optB88-vdW on rev-vdW-DF2 geometries run on bare Ru(10-10), ordered monolayer of the phosphonic acid C4H11O3P (R-PO(OH)2 → RPO3H* + ½ H2, R = butyl), 4.36 molecules per nm², 1 per cell (remark: not checked against measurements) finished: reaction energy per molecule relative to the uncoated surface and gas-phase molecules (negative = favorable) = -2.90 eV
optB88-vdW on rev-vdW-DF2 geometries run on pristine (111) facet of Al, ordered monolayer of the carboxylic acid C13H23F3O2 (R-COOH → RCOO* + ½ H2, R = 12,12,12-trifluorododecyl), packing density 4.15 molecules/nm², 2 per supercell (remark: not checked against measurements; a thicker slab binds a little more weakly) finished: reaction energy per molecule relative to the uncoated surface and gas-phase molecules (negative = favorable) = -3.33 eV
r2SCAN+rVV10 on rev-vdW-DF2 geometries run on rutile SnO2, clean (110) surface, ordered monolayer of the thiol C11H22S (R-SH → RS* + H*, R = undec-10-enyl, H* on a surface anion), packing density 4.66 molecules/nm², 2 per supercell (remark: not checked against measurements; sensitive to the slab's thickness) finished: reaction energy per molecule relative to the uncoated surface and gas-phase molecules (negative = favorable) = -2.20 eV
rev-vdW-DF2 run on pristine (111) facet of Ni, ordered monolayer of the phosphonic acid C18H39O3P (R-PO(OH)2 → RPO3* + H2, R = octadecyl), packing density 4.81 molecules/nm², 1 per supercell (remark: not checked against measurements) finished: reaction energy per molecule relative to the uncoated surface and gas-phase molecules (negative = favorable) = -2.14 eV, reaction energy per unit area relative to the uncoated surface and gas-phase molecules (negative = favorable) = -10.3 eV/nm², work function of the surface without the monolayer = 5.37 eV